First-principles data

[r2SCAN] zinc-blende GeSi [F-43m, cubic], iron interstitial, ordered model, neutral, 2 unpaired electrons: isotropic on-site force constant of Fe = 4.9 eV/Å²